First-principles data

compound  space group  method  result
SnSc5Se4  I4/m, #87  r²SCAN  avg. Bader charge (Sc) 1.58 e; avg. Bader charge (Sn) -1.79 e; avg. Bader charge (Se) -1.53 e
SrTe2O6  P312  r²SCAN  conduction-band effective mass 1.40 m0